Simulation summary

orthorhombic ordered Al<sub>1.5</sub>Ga<sub>0.5</sub>NP [Cmm2] / PET-OMat-S (machine-learned potential) / modulus of rigidity (Hill average) 65.82 GPa / isotropic Young's modulus in the Voigt–Reuss–Hill (VRH) scheme 165.4 GPa / highest zone-center phonon frequency of the computed cell 531.4 cm^-1 / Poisson's ratio (Voigt–Reuss–Hill average) 0.257 / hardness (Vickers, empirical estimate) 9.939 GPa / polycrystalline P-wave velocity 7.845 km s⁻¹
cubic ZrNiCuIn [F-43m] / PET-OMat-S (machine-learned potential) / cell volume per atom 16.1 A^3/atom
cubic MgNi<sub>3</sub>S<sub>4</sub> [P-43m] / LDA / DOS near E<sub>F</sub> (about ±0.2 eV) 0.783 states/eV per atom
orthorhombic Ti<sub>2</sub>ZnGe<sub>3</sub> [Amm2], (100) plane strained biaxially by -1% / LDA / DOS near E<sub>F</sub> (about ±0.2 eV) 0.516 states/eV per atom